First-principles data

amorphous InGaZnO4 (cooled at 3 K/ps), O atom (bonded to 1 In and 2 Ga at 1.88 to 2.10 Å), defect-free, quenched sample 5 / r²SCAN with semicore states (remark: such values missed their lab check; a learned potential made the glass) / C_Q (e²qQ/h) of ¹⁷O 5.98 MHz